First-principles data

| formula | case | theory | intrinsic atomic orbital charge on Cd [e] | intrinsic atomic orbital charge on the catecholate ligand [e] | intrinsic atomic orbital charge on the hydroxide ligand [e] | intrinsic atomic orbital charge on the water ligand [e] | intrinsic atomic orbital charge on the most positive H [e] |
|---|---|---|---|---|---|---|---|
| [Cd(C6H4O2)(OH)(H2O)]- (solvent: water) | roughly tetrahedral, singlet, ligand bound by 2 phenolic O; ligand, in any protonation state: catecholate | ωB97M-V/SMD//B3LYP-D4 with no outer waters | 1.52 | -1.70 | -0.79 | -0.04 | 0.414 |